Within derived from r2SCAN and from the RPA on formation and cohesion (on PBE's orbitals), tetragonal ScZrN2 (I41/amd, No. 141) is found to have a RPA correction to the formation energy of 0.13 eV/atom.